First-principles data

Q: What does DFT (PBEsol) give for β-CoAl (remark: without LO-TO splitting)?
A: The top zone-centre optical mode is 341 cm-1.

In the lab, KBr (Fm-3m) at ambient pressure shows a band gap of 7.6 eV.
Q: What does GW (G0W0@PBE) give for rock-salt KBr (P = 2 GPa)?
A: The calculated smallest valence-to-conduction band gap at the same k-point is 7.253 eV.

Q: What does GFN1-xTB (tight binding) give for NbWS3Se (C2/m) (+1.5% biaxial strain in the (100) plane) (remark: doubtful: the cells may differ in a second way, such as a distortion that only some of them made, so their differences needn't come from the stated change)?
A: The electronic density of states near the Fermi level (within about 0.4 eV) is 0.578 states/eV per atom and the strain energy per atom is 4.482 meV atom⁻¹.

Q: What does DFT (PBEsol) give for ordered Si0.25Ge0.75O2 (Immm)?
A: The largest O–ligand distance in the first coordination shell is 1.923 angstrom.

As measured, CdI2 (hexagonal) has a density of 5.64 g/cm³ (298 K).
Task: estimate the PBE+D3(BJ) result for CdI2 (R-3m).
Answer: D_calc 5.702 g/cm³, mean nearest-neighbour distance 2.997 angstrom, a 4.241 angstrom, length of lattice vector c 20.54 angstrom and mean distance between the iodine site and the 3 closest atoms 2.997 angstrom

Q: What does r2SCAN meta-GGA give for Sn3GeSi2N8 (Pm)?
A: The average electron effective mass is 0.26 m0.

Task: estimate the AM05 result for HfTiZr2O8 (C222).
Answer: formation energy -3.46 eV/atom

Task: estimate the DFT-LDA result for a nanosheet of HgSnS2 (remark: doubtful).
Answer: valence band maximum below the vacuum level 5.07 eV

Task: estimate the DFT (PBEsol) result for WSe3 (P4/ncc).
Answer: calculated E_g 0.25 eV

Q: What does EAM (force field) give for AuPb4 (Ccce)?
A: The cell volume per atom is 29.8 Å³/atom.

Task: estimate the MACE-MPA-0 (machine-learned potential) result for W2MoSi6 (C2/m) (remark: without LO-TO splitting).
Answer: top zone-centre optical mode 397 cm-1

As measured, unstrained WS2 (C7, P63/mmc) has a = 3.15, c = 12.3 Å. As measured, unstrained WS2 (P63/mmc) has a density of 7.6 g/cm³.
Q: What does PBE+D3(BJ) give for WS2 (P63/mmc) (+1% biaxial strain in the (0001) plane)?
A: The a is 3.185 angstrom, the length of lattice vector c is 12.09 angstrom, the D_calc is 7.751 g/cm³, the mean nearest-neighbour distance is 2.414 angstrom, the minimum distance from W to its nearest neighbors is 2.414 angstrom and the largest W–ligand distance in the first coordination shell is 2.414 angstrom.

Q: What does revTPSS give for Fe2PdNi (P4/mmm) ((001) biaxial strain, ε = +3%)?
A: The magnetic moment per atom is 1.68 μ_B/atom.

Task: estimate the DFT-LDA result for Si4GeSn3 (Cm) (-4.5% biaxial strain in the (001) plane).
Answer: electronic density of states near the Fermi level (within about 0.2 eV) 0.171 states/eV per atom, strain energy per atom 39.14 meV atom⁻¹ and average in-plane stress (tensile positive) -5.815 GPa

Q: What does rev-vdW-DF2 give for MnFeSe2 (P-4m2)?
A: The electronic density of states near the Fermi level (within about 0.2 eV) is 0.875 states/eV per atom, the average electron speed at the Fermi level is 2.355 10⁵ m/s, the spin polarisation of the electronic states near the Fermi level is 6.68 % and the largest local magnetic moment (spin contribution) is 1.648 μB.

Task: estimate the DFT (PBEsol) result for AlCu (P4/mmm).
Answer: lowest optical phonon frequency at Γ (imaginary shown as negative) 233.6 cm-1

Task: estimate the optB88-vdW result for Mg2Zn2S3Se (Amm2).
Answer: cell volume per atom 22.9 Å³/atom

Q: What does PBE+D3(BJ) give for Ge2S2TeSe (P3m1)?
A: The formation energy is -0.18 eV/atom.

Task: estimate the r2SCAN meta-GGA result for Sr3ZrTi2O9 (Cmmm) ((001) in-plane biaxial strain of -2.25%, no out-of-plane cell relaxation).
Answer: average electron effective mass 0.65 m0

Q: What does DFT (PBE) give for HgZn7Se4S4 (Pm)?
A: The a is 6.928 angstrom, the cell parameter along the b axis is 3.992 angstrom, the length of lattice vector c is 13.11 angstrom, the D_calc is 5.048 g/cm³, the mean nearest-neighbour distance is 2.407 angstrom and the lattice parameter β (conventional cell) is 90.16 deg.

Task: estimate the DFT (PBEsol) result for FeNi2O3 (P-3m1) (remark: not the ground state).
Answer: largest local magnetic moment (spin contribution) 3.494 μB

Task: estimate the SevenNet-0 (machine-learned potential) result for Sc2In2AlN5 (Imm2) (+4.5% shear strain between [100] and [010]).
Answer: strain energy per atom 8.035 meV atom⁻¹ and shear stress τ 4.932 GPa

Q: What does MACE-MPA-0 (machine-learned potential) give for Ge7S2Se5 (R-3m)?
A: The cell volume per atom is 22.0 Å³/atom.

Q: What does DFT (PBE) give for NiVAs2 (Pmn21) (+0.8% uniaxial strain along [100])?
A: The magnetic moment per atom is 0.25 μ_B/atom.